Simulation summary

hybrid DFT (HSE06) predicts that AlB₂N₂Sb (Imm2, #44) (remark: doubtful: it relaxed to a cell whose proportions differ from the given one's by over 8%) has a cell volume per atom of 17.6 Å³/atom.